Simulation summary

## RuIr2Co, (100) slab, t_film ≈ 8 Å, surface ∥ parent {110}_tet, Ni replacing the outermost Ru
HSE06 results
remark: doubtful
WF: 4.74 eV

## rock-salt CeO(001) slab, 12.3 Å slab
HSE06 results
WF: 2.09 eV

## LaRh4Sn6 (I-42m), (001) surface, 4.8 Å film
BLYP results
WF: 3.90 eV

## PtAg, (10-11) slab, thickness ≈ 9 Å, indexed as {20-21} in the underlying hexagonal cell, Au substituted for the outermost Ag
r2SCAN results
WF: 5.10 eV